Computed values

According to PBEsol on HSE06 geometries, the point defect P(O) in c-In2O3 (charge +2, spin 1/2, about C1 symmetry, nucleus: In with 5 O at 2.11 to 2.23 Å and 1 P at 2.74 Å, 2.74 Å from the atom with the most spin) (remark: this charge is never the stable one) has a ¹¹⁵In nuclear quadrupole coupling constant of 204 MHz and an integrated spin magnetization in the atom's Voronoi volume of 0.045 electrons.